DFT results

crystal	system	theory	remark	energy of segregation from the middle of the film (negative if exothermic) [eV per Gd]
a free-standing (001) film of 6 cation layers cut from antipolar orthorhombic (Pbca) ZrO2	indexed on a 10.1 × 5.3 × 5.1 Å cell, bare, doped with 2 Gd for Zr and 1 O vacancy per 53 Å² cell, dopants in the outermost cation layer	r2SCAN+rVV10	this method missed its lab check; includes a lasting rearrangement of the host; the doped film is only metastable with the dopants in the middle; includes a rearrangement of a face with the dopants in the middle	-0.647